amorphous InGaZnO_x (In/Ga/Zn molar ratio 3/1/1), O atom (neighbours Ga at 1.85 Å (which has 4 O), Ga at 2.02 Å (5 O), In at 2.04 Å (4 O); 2.77 Å from the defect) at interstitial H (charge -1; as H on metal; nearest metals In at 1.8 Å, In at 2.2 Å, Ga at 2.6 Å, In at 2.8 Å and In at 3.4 Å)
functional: LAK on r2SCAN geometries
remark: such values missed their lab check; a learned potential made the glass; usually not the lowest form at this charge; includes a lasting rearrangement of the glass
¹⁷O quadrupole coupling constant (C_Q): 4.59 MHz
η (EFG): 0.34

amorphous InGaZnO4, O atom (bonded to 3 In at 2.06 to 2.13 Å), defect-free, quenched sample 7
functional: HSE06 on r2SCAN geometries
remark: such values missed their lab check; a learned potential made the glass; the sign means little, as η is near 1
¹⁷O quadrupole coupling constant (C_Q): 5.08 MHz

amorphous InZnO_x (In/Zn = 1/1), O atom (bonded to 1 In and 2 Zn; 3.40 Å from the defect) at an O vacancy holding one H (charge +1; as H on metal; the missing O was bonded to 3 In and 1 Zn; nearest metals In at 2.0 Å, In at 2.3 Å, In at 2.5 Å, Zn at 2.6 Å and Zn at 2.6 Å)
functional: HSE06 on r2SCAN geometries
remark: such values missed their lab check; a learned potential made the glass
¹⁷O quadrupole coupling constant (C_Q): 3.52 MHz

amorphous In-Ga oxide (In:Ga = 1:1), O atom (bonded to 3 In at 2.08 to 2.18 Å), defect-free, quenched sample 1
functional: r2SCAN with semicore states
remark: such values missed their lab check; a learned potential made the glass
¹⁷O quadrupole coupling constant (C_Q): 4.42 MHz